First-principles data

Crystal  Symmetry  System  Functional  Formation energy from the elements [eV/atom]  observed
CuIn₂AsTe₂  I4̄m2, tetragonal  -  DFT (r2SCAN)  -0.37  -
ReCd₁₁As₂₄  C222, orthorhombic  -  DFT (r2SCAN)  -0.04  -
SrCu2Ga2  I4/mmm  -  DFT (r2SCAN)  -0.31  -
Sc₄Si₂N  I4/mmm, tetragonal  -  DFT (r2SCAN)  -1.11  -
Ta₅Ge₃  I4/mcm, tetragonal  -  DFT (PBEsol)  -0.42  -
Hf₅Si₃  P6₃/mcm, hexagonal  -  DFT (r2SCAN)  -0.79  formation enthalpy = -559 kJ/mol (298 K)
InGa₂N₃  P6₃mc, hexagonal  no spin  DFT (r2SCAN)  -0.39  -
La₃As₂Se  Immm, orthorhombic  -  DFT (r2SCAN)  -2.03  -
La₄SnO₈  C2/m, monoclinic  -  r2SCAN+U+rVV10  -3.22  -
La2ZnSi  P21/m  -  DFT (r2SCAN)  -0.58  -
LiSbSe₂  Pnma, orthorhombic  -  r2SCAN+rVV10  -0.71  -
Er₂GaS  Cmcm, orthorhombic  -  DFT (r2SCAN)  -1.52  -